Simulation summary

crystal & symmetry & system & theory & remark & result \\
\hline
4H-SiC & No. 186 & pair made of phosphorus substituting for carbon and titanium substituting for silicon, energetically preferred configuration in each charge state & DD-r²SCAN & not checked against measurements & relaxation volume for q = +1, E$_{F}$ at the VBM 15.2 Å3; charge-state +1 relaxation volume, Fermi level pinned to the conduction band edge 15.7 Å3; linear strain dependence of the formation energy under in-plane biaxial tension on (001), defect charge +1, Fermi level pinned at the valence band edge -590 meV/%; ∂E$_{form}$/∂ε for [100] uniaxial loading with free lateral relaxation, tensile strain positive, charge +1, Fermi energy at the VBM -235 meV/% \\
cubic GaP & - & interstitial silver, in the lowest-energy configuration along its migration path & GGA-PBEsol & a rival form or path lies close; not checked against measurements & relaxation volume for q = +1, E$_{F}$ at the VBM 17.5 Å3; charge-state +1 relaxation volume, Fermi level pinned to the conduction band edge 14.1 Å3 \\